Computed values

[AM05] YPdZn [P-62m, hexagonal] (remark: doubtful: it includes the strain energy of another functional's geometry): formation enthalpy = -0.71 eV per atom
[PET-OMAD-S (machine-learned potential)] Mg5Sc4 [I4/mmm]: formation enthalpy = -0.02 eV per atom
[PBEsol] Cu2HgGeTe2S2 [Fmm2, orthorhombic]: formation enthalpy = -0.18 eV per atom
[PBEsol] ordered Fe3Ga0.5Al0.5 [P4/mmm, tetragonal]: formation enthalpy = -0.16 eV per atom